DFT results

With AM05, we obtain for θ-TaN a density of states within about 0.4 eV of the Fermi level of 0.059 states/eV per atom.